According to PBE0-D3(BJ)//ωB97X-D3(BJ), gaseous HfI3 (name: hafnium triiodide) (remark: not checked against measurements; probably a little low, as the bonds to iodine come out too short) has a vertical EA of 1.23 eV.